Computed values

HSE06 run on wurtzite GaN (space group P63mc), F on N's site next to Mn on Ga's site, charge +1, spin 5/2, about Cs symmetry, nucleus: Ga with 4 N at 1.90 to 1.97 Å, 3.2 Å from the atom with the most spin, mean of 2 alike (remark: the sign means little, as η is near 1) finished: CQ(⁶⁹Ga) = 11.7 MHz, EFG asymmetry parameter η = 0.93